DFT results

Compound  Symmetry  System  Theory  Remark  Result
Mg2Cd2Zn2Se5S  C2  -  LDA  -  direction-averaged hole mass m$_{h}$ (harmonic mean) 0.324 m_e; mixing enthalpy with respect to Imm2 MgCdZnS$_{3}$ and Imm2 MgCdZnSe$_{3}$ 0.252 meV/atom
In$_{6}$Al$_{2}$PtO$_{8}$  Fm-3m  -  mBJ  -  conduction-band effective mass 0.23 m_e
Th$_{3}$Sb$_{4}$  I-43d  neutral H at an interstitial site, 28 atoms/cell  HSE06  -  theoretical E$_{LUMO}$ − E$_{HOMO}$ 0.000 eV
orthorhombic MgGeN2  Pna21  Ti substituting for Ge, 1 in 8  r2SCAN+D3(BJ)+SOC  doubtful: it includes the strain energy of another functional's geometry  substitution energy E$_{sub}$ -2.73 eV
Ga3TeSeS  Cm  sheet, 2 layers  PBEsol+D3(BJ)  doubtful  ionization energy 5.01 eV
gallium tantalate(010) surface  Pbcn  t$_{film}$ = 11.6 Å  HISS  -  ionization energy 8.90 eV
Ir3Rh  I4/mmm  (100) surface, 3.8 Å film  HISS  -  theoretical electronic band gap 0.00 eV
La3RhAl3Sn2  P-62m  -  HSE06  -  theoretical electronic band gap 0.00 eV
K$_{2}$CaSn$_{2}$S$_{4}$(010) surface  C2/m  t$_{film}$ = 8.1 Å  HSE06  -  theoretical minimum direct band gap 1.956 eV
Pt$_{2}$In$_{3}$  P-3m1  Cu on the In site (6-fold site), substitution level 1/18  r2SCAN  doubtful  substitution energy E$_{sub}$ 0.84 eV
L12 NbRu$_{3}$  Pm-3m  Pb on the Ru site, substitution level 1/24  r2SCAN  -  density of states N(E) averaged over approximately E$_{F}$ ± 0.4 eV 0.980 states/eV per atom
SnGeBi$_{2}$Te$_{5}$  R3m  Cl on the Te site (next to 6 Bi), substitution level 1/20  HSE06  doubtful: it includes the strain energy of another functional's geometry  substitution energy E$_{sub}$ -0.18 eV
Ga6Al2N5P3  Cm  -  HISS  -  density of states N(E) averaged over approximately E$_{F}$ ± 0.4 eV 0.006 states/eV per atom
Mg$_{2}$BiPO$_{6}$  Cmcm  Ge on the Bi site, substitution level 1/4  HSE06  -  theoretical widest gap in the density of states around E$_{F}$ 2.403 eV; theoretical E$_{LUMO}$ − E$_{HOMO}$ 2.403 eV; M$_{tot}$ per cell 1 μB; largest local magnetic moment (spin contribution) 0.198 μB
Y2RuF2  I4/mmm  (101) surface, 13.5 Å film  PBEsol+DMFT  -  largest paramagnetic-state d-shell local moment at long times 0.068 μB; maximum instantaneous local moment of a d shell 1.396 μB; effective mass enhancement 1.061
Ga$_{8}$N$_{3}$P$_{3}$Sb$_{2}$  Pm  neutral N self-interstitial, 32-atom supercell, referenced to the pure elements  PBEsol  -  E$_{f}$ 0.93 eV
BaZrAs$_{2}$O$_{8}$  P-3  Sb on the As site, substitution level 1/6  MACE-MPA-0 (machine-learned potential)  -  substitution energy E$_{sub}$ 0.93 eV
In4Ga4Se7Te  P1  neutral Ga vacancy (site 2 of 4), 32-atom cell  r2SCAN+D3(BJ)  -  M$_{tot}$ per cell 0.991 μB; largest local magnetic moment (spin contribution) 0.124 μB
ordered Sn$_{0.25}$Si$_{0.75}$  Cm  -  HISS  -  theoretical widest gap in the density of states around E$_{F}$ 0.947 eV; theoretical E$_{LUMO}$ − E$_{HOMO}$ 0.947 eV
Sr$_{2}$TaNO$_{3}$  Cmcm  -  MACE-MPA-0 (machine-learned potential)  -  Hill-averaged shear modulus G$_{H}$ 63.05 GPa; Young's modulus (Voigt–Reuss–Hill average) 161.1 GPa; Poisson's ratio (Voigt–Reuss–Hill average) 0.277; speed of sound (longitudinal, polycrystalline) 5.582 km/s; isotropic aggregate V$_{S}$ 3.099 km/s; Debye characteristic temperature from elastic data 415.7 K
HgZn$_{2}$S$_{3}$  -  thin (11-20)-oriented layer, slab thickness of about 8 Å, indexed in the ordered cell, S atoms nearest the surface replaced with Se  HSE06  -  ionization energy 6.42 eV
Ag$_{25}$Ge$_{2}$  R-3m  dopants far apart  HSE06  doubtful  density of states N(E) averaged over approximately E$_{F}$ ± 0.4 eV 0.195 states/eV per atom
UHg2  P6/mmm  (10-10) surface, 13.2 Å film  PBEsol+SOC  doubtful: the reference from which the result counts may be unsound  surface formation energy 1.12 J m-2
PbSe2  I4/mcm  (100) surface, 9.6 Å film  PBEsol  doubtful  work function Φ 4.68 eV
VMoCu10  C2/m  -  r2SCAN  doubtful  reflectance (589 nm) 59.35 %; n at 589 nm 3.515; Im(ñ) at 589 nm 3.769; n at 193 nm 1.466; Im(ñ) at 193 nm 1.980
PdAu$_{2}$Zn$_{6}$(100) surface  C2/m  t$_{film}$ = 8.3 Å  r2SCAN  -  mean NN distance 2.588 angstrom; film thickness t from the outermost nuclear positions 6.807 angstrom; shortest nearest-neighbor distance 2.566 angstrom
SrCoGe$_{2}$O$_{6}$(001) surface  C2/c  t$_{film}$ = 7.9 Å  HSE06  -  theoretical electronic band gap 3.99 eV
La2Rh3CuAl4  P-4m2  Pt substituting for Rh (4-fold site), 1 in 12  PBEsol  -  density of states N(E) averaged over approximately E$_{F}$ ± 0.4 eV 0.734 states/eV per atom
CsBaIrH$_{6}$  F-43m  Sn on the Ir site, substitution level 1/8  HSE06+SOC  -  theoretical widest gap in the density of states around E$_{F}$ 2.934 eV; theoretical E$_{LUMO}$ − E$_{HOMO}$ 0.558 eV; M$_{tot}$ per cell 0.991 μB; largest local magnetic moment (spin contribution) 0.031 μB
BaCu2InS4  I-42m  Al substituting for In, 1 in 4  HSE06  -  density of states N(E) averaged over approximately E$_{F}$ ± 0.4 eV 0.285 states/eV per atom
Ni$_{2}$CuSb(110) surface  Fm-3m  t$_{film}$ = 8.3 Å  HSE06  -  work function Φ 4.72 eV
HfZrVS$_{6}$  -  Cr on the vanadium site in a sheet, substitution level 1/4  PBEsol  -  work function Φ 5.95 eV